Calculated properties

crystal & symmetry & system & theory & result \\
\hline
Al$_4$Ni$_3$ & C2/m & - & LDA & near-Fermi-level density of states (DOS, window half-width ≈ 0.2 eV) 0.502 states/eV per atom \\
Ni$_8$Fe$_8$Ta$_6$Ge$_7$ & Fm$\bar{3}$m & - & PBE & calculated gap between occupied and unoccupied bands at the sampled k-points (may overestimate the band gap, reported as 0 below 0.1 eV) 0.00 eV \\
ordered In$_{0.5}$Al$_{0.5}$YN$_2$ & P$\bar{4}$m2 & -0.5% uniaxial deformation along [100] & HSE06@PBE & calculated direct gap E$_g$,dir 1.821 eV \\
PbSnBa$_2$O$_6$ & P4/mmm & biaxially strained by -1% in the (100) plane & PET-MAD-S 1.6 (machine-learned potential) & V/N 14.8 A^3/atom \\